Q: What does DFT (LDA) give for Cs₂S₃ in Cmc2₁ (same cell size and shape as Cs₂Se₃)?
A: The conduction-band effective mass is 0.66 m₀.

Task: estimate the DFT-PBE result for SrPb₂Zr₃O₉ in Amm2.
Answer: conduction-band effective mass 0.66 m₀

Task: estimate the RPBE result for LaLuGa₂O₆ in P4/mmm.
Answer: conduction-band effective mass 0.68 m₀

Task: estimate the DFT (LDA) result for WMoSe3Te in P3m1 (-1.5% uniaxial strain along [11-20]) (remark: doubtful).
Answer: conduction-band effective mass 0.51 m₀

Task: estimate the TPSS result for beta-quartz SiO₂ (ε_[0001] = +3%, uniaxial).
Answer: conduction-band effective mass 0.54 m₀
Measurements on SiO2 (amorphous) find an electron mass of 0.5 m_e (film, tunnelling effective mass, thermally grown thin oxide, Fowler-Nordheim tunnelling).

Task: estimate the DFT-PBE result for Al2O3 in Pnma.
Answer: conduction-band effective mass 0.35 m₀

Task: estimate the DFT-PBE result for rhombohedral BaTiO₃ (ε_[0001] = -1.6%, uniaxial).
Answer: conduction-band effective mass 1.55 m₀
Experiment gives BaTiO3 (P4mm) an electron mass of 6.5 m_e (n-type).

Q: What does WC give for Sr₂ZrTiO₆ in P4/mmm (at a pressure of 3 GPa)?
A: The conduction-band effective mass is 0.58 m₀.

Task: estimate the DFT-PBEsol result for cubic CsPbBr₃ in Pm3̄m (uniaxially strained by +1.6% along [111], zero transverse strain) (remark: doubtful: the result may have an error that comes from the set-up or the analysis).
Answer: conduction-band effective mass 0.20 m₀

Q: What does DFT-PBEsol give for PbMgSeTe in P3m1?
A: The conduction-band effective mass is 0.38 m₀.

Q: What does DFT-PBEsol give for ZrTiN₂O in Cm (at a pressure of 5 GPa)?
A: The conduction-band effective mass is 1.14 m₀.

Q: What does DFT-PBE give for MnMg₄S₅ in P3m1?
A: The conduction-band effective mass is 2.16 m₀.

Task: estimate the r²SCAN+rVV10 result for h-BN in P63/mmc (+3% uniaxial strain along [0001]).
Answer: conduction-band effective mass 0.58 m₀

Task: estimate the optB88-vdW result for ordered Ga₀.₁₂₅Al₀.₈₇₅P in Pm.
Answer: conduction-band effective mass 0.34 m₀

Q: What does DFT-PBE give for ordered Ge₀.₄Si₀.₆O₂ in C2?
A: The conduction-band effective mass is 0.68 m₀.

Q: What does RPBE give for K₄ZnP₂ in C222₁?
A: The conduction-band effective mass is 0.27 m₀.

Task: estimate the WC result for GaAlPSb in I2₁2₁2₁.
Answer: conduction-band effective mass 0.08 m₀

Q: What does PBE+rVV10L give for HfZrSiGeO₈ in I4̄m2 (ε_biax = +3.6% in the (001) plane)?
A: The conduction-band effective mass is 2.32 m₀.

Q: What does DFT-PBEsol give for MnTe in Cmc2₁ (remark: doubtful)?
A: The conduction-band effective mass is 1.01 m₀.

Task: estimate the DFT-PBE result for TaBiV2O10 in P4.
Answer: conduction-band effective mass 1.16 m₀

Task: estimate the DFT (r2SCAN) result for InGa₂AlSb₄ in Pm.
Answer: conduction-band effective mass 0.04 m₀

Task: estimate the DFT-PBEsol result for Li₂CaGeO₄ in I4̄2m (ε_biax = -1.5% in the (001) plane).
Answer: conduction-band effective mass 0.47 m₀

Task: estimate the DFT (r2SCAN) result for ScSnGeSbSe₅ in P3m1 (ε_biax = -2% in the (0001) plane).
Answer: conduction-band effective mass 0.64 m₀

Task: estimate the DFT-PBEsol result for KLaHf₂O₆ in Amm2 (at a pressure of 2 GPa).
Answer: conduction-band effective mass 0.59 m₀

Task: estimate the AM05 result for Mg₂SnGeO₆ in R3.
Answer: conduction-band effective mass 0.31 m₀

Task: estimate the SCAN result for Sc₂GaAlO₆ in Cm (ε_[100] = +1.5%, uniaxial).
Answer: conduction-band effective mass 0.62 m₀

Q: What does DFT (r2SCAN) give for SrZn₂N₂ in P3̄m1?
A: The conduction-band effective mass is 0.13 m₀.

Q: What does DFT-PBEsol give for Pb₂Hg₃Se₅ in I4̄m2?
A: The conduction-band effective mass is 0.29 m₀.

Q: What does DFT-PBEsol give for MgZnHgTe3 in Imm2 (-1% biaxial strain in the (001) plane)?
A: The conduction-band effective mass is 0.07 m₀.

Q: What does DFT-PBEsol give for SrZrO₃ in Imma?
A: The conduction-band effective mass is 0.61 m₀.

Q: What does DFT-PBEsol give for orthorhombic Ta₃N₅?
A: The conduction-band effective mass is 0.38 m₀.

Task: estimate the DFT (LDA) result for CuAlAsBr in I2₁2₁2₁.
Answer: conduction-band effective mass 0.16 m₀